Computed values

Crystal & Symmetry & Case & Functional & Remark & Result \\
\hline
polar orthorhombic (Pca21) Hf0.5Zr0.5O2 with Y on 6.25% of the cation sites and Ta on 6.25% of the cation sites & - & in-plane cell vectors of the polar phase's (001) plane scaled by -2% biaxial strain, own orientation of lowest energy, one special quasi-random Hf14Zr14Y2Ta2O64 cell & LDA & not checked against measurements & shortest edge of the pseudocubic cell 4.907 Å; middle edge of the pseudocubic cell 5.098 Å; longest edge of the pseudocubic cell 5.221 Å \\
Al(111) with adsorbed ClF3 and no other surface species or termination layer & - & coverage 0.91 per nm², reacted: split into Cl (on Al) and 3 × F (on Al), 3 Cl-F bonds opened & vdW-DF2 & the slab relaxes otherwise than in r2SCAN+rVV10 & shortest bond from adsorbate F to surface Al 1.67 Å \\
the reaction HfCpCl3* + SiCl3* → HfCpCl2* + SiCl4* on Si-terminated HfSi(210) (axes b < c < a) & - & - & harmonic transition-state theory on RPBE//rev-vdW-DF2 & - & log10 of the forward rate constant in s⁻¹ (200 °C, per site at unit coverages) -3.0; log10 of the forward rate constant in s⁻¹ (300 °C, per site at unit coverages) -0.3; log10 of the forward rate constant in s⁻¹ (400 °C, per site at unit coverages) 1.6 \\
amorphous Si2N2O with 1.7 NH2, 3.4 OH and 3.4 NH per nm² & - & O atom (bonded to C, and to Si of the surface) of intact adsorbed hexafluoroacetylacetone (enol), coverage 0.85 per nm² & HSE06 ΔSCF on r2SCAN+rVV10 geometries & not checked against measurements; one small patch, and a learned potential made the glass; the surface is metastable, as it has a lower form; at best metastable, as a reacted form is lower & core-level O 1s binding-energy shift (relative to O bonded to C in gaseous Hhfac) -1.67 eV \\
short-circuited W(110)/Pca2_1-ZrO2(001)/W(110) heterostructure & - & 8 cation planes thick, bcc W strained to fit the film, abrupt single-domain model, polarization counted from cubic fluorite, with 1/2 O removed for each outermost cation at its top interface, polarized toward the top interface & TASK on r2SCAN+rVV10 geometries & the same calculation in HSE06 missed its lab check & electron barrier (interface that the polarization points away from) 1.82 eV; electron barrier (interface that the polarization points toward) 1.61 eV; hole barrier (interface that the polarization points away from) 3.31 eV; hole barrier (interface that the polarization points toward) 3.52 eV \\
α-cristobalite SiO2(101) with 4.9 single silanols per nm² & - & reaction O-Sb(NMe2)2* + H → O-Sb(NMe2)* + HNMe2 (ligand's removal by a hydrogen atom; following O-H* + Sb(NMe2)3 → O-Sb(NMe2)2* + HNMe2; the grafted Sb is bonded to one O of the surface), 1.63 nm² cell & r2SCAN+rVV10 & not checked against measurements & reaction energy (from the separated reactants to the separated products) -1.38 eV \\
orthorhombic HfO2 (hafnium oxide) & Pca2_1 & substitutional strontium impurity at the hafnium site, net magnetization 2 μB (q = +2), 1 μB (q = +1), metastable geometry for q = +1 & HISS & the same atoms are lower as another defect; such values missed their lab check & emission width at 0 K (electron capture at charge +2) 0.53 eV \\
amorphous 3:2:1 indium-gallium-zinc oxide & - & In atom (bonded to 5 O; to 6 O without the defect; 2.19 Å from the defect) at an O vacancy with one H 2.8 Å away (charge -1; as H on metal; the missing O was bonded to 4 In; the metals nearest to the vacant site are In at 1.7 Å, In at 2.0 Å, In at 2.2 Å, In at 2.4 Å and Ga at 3.4 Å) & r²SCAN & such values missed their lab check, which had only other elements; a learned potential made the glass; it may ionize in a larger cell; metals trap two of the electrons, and in HSE06 such forms are almost never as stable as charge +1 & quadrupole coupling C_Q of ¹¹⁵In 327 MHz; field-gradient asymmetry η 0.51 \\
diffusion of the interstitial C along the coincidence interface of RuAl(110) with Ti(0001) & - & 10:18 coincidence cell, rotation angle 5.3°, Ti strained by -2.2% and -4.2% & r²SCAN & this method missed its lab check; an idealized interface; the defect probably lies lower away from the interface & migration barrier (along [001]) 1.28 eV; migration barrier (along [1-10]) 1.28 eV; migration barrier in the easiest direction minus the bulk's -0.43 eV; migration barrier in the easiest direction minus the bulk's, plus the segregation energy -2.02 eV \\
V_Ga near the interface of pseudomorphic Al0.25Ga0.75N on GaN(0001) & - & 1.0-Å depth in Al0.25Ga0.75N relative to interface 2, where Al0.25Ga0.75N meets the (000-1) N-face of GaN, 4 bonds to N & HSE & one site in one model; shallow levels aren't counted; the defect moves or rebonds away from this site & stable charge with the Fermi level at the VBM of GaN 4 e; stable charge with the Fermi level at the CBM of GaN -3 e \\
bare (010) face of beta-Ga2O3 & - & N atom (bonded to 2 H and C, and to Ga of the surface; donating an H bond to O) of intact adsorbed aniline, adsorbed at an areal density of 0.73/nm² & r2SCAN+rVV10 & the surface is metastable, as it has a lower form & shortest bond length N-H 1.02 Å; longest bond length N-H 1.07 Å; bond length N-C 1.45 Å; bond length N-Ga (to the surface) 2.02 Å; hydrogen-bond length from H to its acceptor (donated to O) 1.64 Å; height above the adsorbate-free surface's top heavy atom 1.5 Å \\
clean NiO(100) surface & - & etch step CF3I(g) → CF3 (near the surface, with no covalent bond to it) + I (on 2 Ni) (CF3I breaking its C-I bond), 1.38 nm^2 surface supercell & HSE06-D3(BJ)//r2SCAN+rVV10 & not checked against measurements; a structure isn't fully relaxed; no Hubbard U; the product is barely a minimum & reverse barrier 0.02 eV \\
zinc-blende GaAs & F-43m & Au on Ga's site, charge +1, spin 3/2, about C3v symmetry, nucleus: As with 3 Ga at 2.46 to 2.47 Å and 1 Au at 2.53 Å, 2.53 Å from the atom with the most spin & HSE & the ground state is unsure; rough, as it's sensitive to the k-mesh & quadrupole coupling eQVzz/h of ⁷⁵As 92.9 MHz; field-gradient asymmetry η 0.00 \\
amorphous Ga-Zn oxide (Ga:Zn = 1:2) & - & Zn atom (bonded to 4 O; 3.65 Å from the defect) at interstitial H (charge -1; as H on metal; nearest metals Zn at 1.7 Å, Zn at 1.8 Å, Zn at 1.9 Å, Zn at 2.6 Å and Zn at 3.3 Å) & LAK on r2SCAN geometries & such values missed their lab check; a learned potential made the glass; usually not the lowest form at this charge & quadrupole coupling C_Q of ⁶⁷Zn 24.0 MHz \\
ordered Hf0.5Zr0.5O2 & Pc & magnesium-tungsten pair (Mg_Hf–W_Hf), polar orthorhombic phase, Hf and Zr in alternate (001) planes, charge +1, spin 1/2, about C1 symmetry, nucleus: W with 7 O at 1.77 to 2.27 Å, part of the defect, 3.77 Å from the atom with the most spin & PBEsol on HSE06 geometries & - & net spin on the atom (in its Voronoi cell) -0.001 electrons \\
h-boron nitride & P6_3/mmc & beryllium-vacancy pair (Be_B–V_N), at the measured lattice, charge -1, spin 1/2, about C2v symmetry, nucleus: N with 3 B at 1.43 to 1.47 Å, 1.47 Å from the atom with the most spin, mean of 2 alike & r2SCAN on HSE06 geometries & - & quadrupole coupling eQVzz/h of ¹⁴N 0.49 MHz; net spin on the atom (in its Voronoi cell) 0.003 electrons \\
bond scission of adsorbed CH2C(C)CH2 that gives CH2CC* and CH2* on the Al-terminated (10-11) surface of Ni2Al3 & - & - & rev-vdW-DF2 & - & C-C distance in the transition state (breaking bond) 2.24 Å; magnitude of the transition state's imaginary frequency (rigid slab) 273 cm-1; net Bader charge on the adsorbate in the transition state -3.19 e; zero-point correction to the forward barrier -0.11 eV \\
O on C's site with added H near the interface of nitrided SiO2 on the polar faces of 4H-SiC & - & nitrided SiO2/4H-SiC interface 1 (Si face, (0001)), 3.3 Å into the 4H-SiC & HSE & one site in one model & net spin moment (charge state +3) 0.00 μB \\
a 5-atom Au cluster on bare rutile TiO2(110) & - & lowest form found, unreacted with the surface & r2SCAN+rVV10 & this method missed its lab check; depends on the slab's thickness & binding energy per atom against isolated adatoms (positive if bound) 1.53 eV; energy to detach one atom as an isolated adatom 1.75 eV; energy per atom relative to the bulk metal 1.25 eV; binding energy per atom against free atoms (positive if bound) 2.57 eV; energy to split into adsorbed clusters of 3 and 2 atoms 1.27 eV \\
diamond cubic silicon & Fd-3m & platinum-oxygen pair (Pt_Si–O_i), μ_tot(q = 0) = 0 μB, μ_tot(q = -1) = 1 μB & r2SCAN + one-dimensional multiphonon theory with HSE06 coupling & such values missed their lab check badly, and real capture can be far faster & direct multiphonon capture cross-section at 300 K (electron capture at charge 0) 4.5e-16 cm² \\
a single Sb adatom at an A step (with a square microfacet) of Hf(0001) & - & - & transition-state theory on r2SCAN+rVV10 with PBEsol's prefactor & this method missed its lab check on barriers; the slab's magnetism may be an artefact & rate per path of descending the step by a hop (25 °C) 0.0029 s⁻¹; rate per path of descending the step by a hop (100 °C) 2.6 s⁻¹; rate per path of descending the step by a hop (250 °C) 6000 s⁻¹; rate per path of descending the step by a hop (400 °C) 440000 s⁻¹ \\
near-interfacial O vacancy in the am-Al2O3/SnO(001) heterostructure & - & 6.1 Å deep in the a-Al2O3 layer measured from interface 2, bonded to 3 Al & TASK & one site in one model; shallow levels aren't counted; a lower structure may be missing & stable charge with the Fermi level at the VBM of SnO 2 e; stable charge with the Fermi level at the CBM of SnO 0.00 e \\
amorphous Si3N4 with surface densities of 4.3 F per nm² and 4.3 NH per nm² & - & Cl atom (bonded to Al; accepting an H bond from N) of intact adsorbed AlMe2Cl, adsorbed at an areal density of 0.86/nm² & r2SCAN ΔSCF on r2SCAN+rVV10 geometries & not checked against measurements; one small patch, and a learned potential made the glass; the surface is metastable, as it has a lower form & core-level Cl 2p3/2 binding-energy shift (relative to Cl bonded to Al in gaseous AlMe2Cl) -2.06 eV; initial-state part of the Cl 2p3/2 shift (relative to Cl bonded to Al in gaseous AlMe2Cl) -0.91 eV; final-state (screening) part of the Cl 2p3/2 shift (relative to Cl bonded to Al in gaseous AlMe2Cl) -1.15 eV \\
gaseous SbCl2(NEt2) & - & name: dichloro(diethylamido)antimony & ωB97M-V without VV10//ωB97X-D3(BJ) & not checked against measurements & mean static electronic polarizability 18.9 Å³ \\